{"formula": "gaseous InEt2", "case": "name: diethylindium", "xc": "binary-encounter-Bethe (BEB) theory on Hartree-Fock orbitals with an ωB97M-V threshold", "remark": "not checked against measurements", "total electron-impact ionization cross section at 8 eV [Å²]": 0.316, "total electron-impact ionization cross section at 10 eV [Å²]": 0.929, "total electron-impact ionization cross section at 12 eV [Å²]": 1.64, "total electron-impact ionization cross section at 15 eV [Å²]": 3.19, "total electron-impact ionization cross section at 20 eV [Å²]": 6.64, "total electron-impact ionization cross section at 30 eV [Å²]": 11.4}
{"formula": "Ta adatom on Al(111)", "xc": "r2SCAN+rVV10", "distance to the nearest Al atom (at its lowest site) [Å]": 2.52, "height above the clean surface's outermost atom (at its lowest site) [Å]": 1.78, "magnitude of its Hirshfeld spin moment (at its lowest site) [μB]": 0.94}